Q: What does r2SCAN-D4//PBE0-D3(BJ) give for the gas-phase reaction SiH3(CH2tBu) → SiH2 + neopentane?
A: The reaction enthalpy at 298 K is 233.8 kJ/mol.

Q: What does ωB97M(2)//PBE0-D3(BJ) give for the gas-phase reaction Ag(Me-amd) + H2O → Ag(OH) + HMe-amd (Me-amd: N,N'-dimethylacetamidinato) (remark: not checked against measurements)?
A: The reaction enthalpy at 298 K is 52.0 kJ/mol.

Task: estimate the PW6B95-D3(BJ)//ωB97X-D3(BJ) result for the gas-phase reaction Si(CH3)3(NHSi(CH3)3) + SiH(OSiH3)3 → SiH(CH3)3 + Si(CH3)3(NHSi(OSiH3)3) (second reactant: a molecular model of a hydride; surface modeled: silica) (remark: not checked against measurements).
Answer: reaction enthalpy at 298 K -22.3 kJ/mol

Task: estimate the ωB97M-V//PBE0-D3(BJ) result for the gas-phase reaction Zn(OiPr)2 + HF → ZnF(OiPr) + iPrOH (remark: not checked against measurements).
Answer: reaction enthalpy at 298 K -31.0 kJ/mol, Gibbs energy of reaction at 298 K and 1 bar -42 kJ/mol, Gibbs energy of reaction at 500 K and 1 bar -52 kJ/mol and Gibbs energy of reaction at 700 K and 1 bar -62 kJ/mol